First-principles data

Li₃YAs₂ (P3̄m1) by r2SCAN -> magnetic moment 0.00 μB per atom
La₂FeRhO₆ (P2₁/c) by r2SCAN -> magnetic moment 0.00 μB per atom
ScIr2Ga (Fm-3m) by r2SCAN+rVV10 -> magnetic moment 0.00 μB per atom
V8O15F (Pmm2) by r2SCAN+U -> magnetic moment 0.38 μB per atom
CdIn₂SnN₄ (Pmn2₁) by r2SCAN+rVV10 -> magnetic moment 0.00 μB per atom
SO₂ (Imm2) by HSE06+D3 -> magnetic moment 0.00 μB per atom
Mg3N2 (P-3m1) by r2SCAN -> magnetic moment 0.00 μB per atom
CaSiAs₂ (I4̄2d) by r2SCAN -> magnetic moment 0.00 μB per atom
1T-PdS2 (P-3m1) by r2SCAN -> magnetic moment 0.00 μB per atom
Rb₆PdGe₄Cl₂₄ (C2/m) by r2SCAN+rVV10 -> magnetic moment 0.00 μB per atom
BaTaN₂ (P4/nmm) by PBEsol -> magnetic moment 0.00 μB per atom
ScRu₂Ge₂ (Pbcm) by r2SCAN -> magnetic moment 0.00 μB per atom
Ir₂Si (Fm3̄m) by r2SCAN -> magnetic moment 0.00 μB per atom
PbCdSiS₄ (P2₁2₁2₁) by r2SCAN+rVV10 -> magnetic moment 0.00 μB per atom
Cs6Ta5ReOCl4F30 (P1) by r2SCAN+rVV10 -> magnetic moment 0.00 μB per atom
wurtzite-derived Mg₂SbN₃ by r2SCAN+rVV10 -> magnetic moment 0.00 μB per atom